First-principles data

1. BPSG dielectric containing three boron and two phosphorus atoms per 14 silicon atoms (represented by Si₂₈B₆P₄O₇₅), reaction B-O + HBr → B-Br + H-O of one molecule with one B-O bond, at one 1.35 Å bond selected for low product energy, attacked B coordinated by 3 O, leaving O by 1 B and 1 Si, B–O–Si angle 134°: r²SCAN+rVV10 (remark: this method missed its lab check on reaction energies; the glass is a bond-switching model; the attacked bond doesn't fully break) reaction energy ΔE referenced to the isolated molecule and the bare glass, negative if favorable -0.33 eV